Computed values

Calculations on AlTi6C4 in Cmcm, #63 with r²SCAN yield a density of 4.53 g/cm³, an energy above competing phases of 54 meV/atom, a cohesive energy of 6.49 eV/atom and a states at Fermi level of 0.41 per eV per atom.
Calculations on Ba2Ca3O(O2)4 in C2 with r²SCAN yield a bulk modulus of 82 GPa.
Calculations on Pt3PdBa4Si4 in R3, #146 with r²SCAN yield a magnetic moment of 0.00 μB/atom.
Calculations on the RhReHf2 (331) surface in Fm-3m, #225 with r²SCAN yield a surface energy of 2.72 J/m2.
Calculations on the Zn3Mg9GeSe13 (11-20) surface in R3, #146 with r²SCAN yield a surface energy of 0.50 J/m2.
With r²SCAN, we obtain for Au3Pt3Ir3Ni in R-3m, #166 a density of 19.72 g/cm³, an energy above competing phases of 194 meV/atom, a cohesive energy of 5.18 eV/atom and a states at Fermi level of 0.82 per eV per atom.
Calculations on GeSi5C6 in P3m1, #156 with r²SCAN+rVV10 yield a formation energy of -0.20 eV/atom.
Calculations on the Cd2HgRb2Te4 (011) surface in I222, #23 with r²SCAN+rVV10 yield a surface energy of 0.28 J/m2.
Calculations on the (110) surface of AgV2F7 in P-1 with r²SCAN (remark: may be polar) yield a surface energy of 0.57 J/m2.
Calculations on MoScO3 in R-3, #148 with r²SCAN+U yield a bulk modulus of 194 GPa.
With r²SCAN, we obtain for VNb10CrAsTe15 in Pm, #6 a volume of 26.0 Å³/atom.
With r²SCANh, we obtain for Ag7CuP8N16 in P-4 a volume of 10.8 Å³/atom.
With r²SCAN+rVV10, we obtain for CdZn2Sn3N6 in Pna21 a bulk modulus of 147 GPa.
Calculations on SnIn2Ni3 in Pmma, #51 with r²SCAN yield a formation energy of -0.24 eV/atom.
Calculations on RbCu(SH)2 in C2 with r²SCAN yield a formation energy of -0.52 eV/atom.
Calculations on CaNb2O4 in Pbcn with r²SCAN yield a calculated least direct gap of 1.79 eV.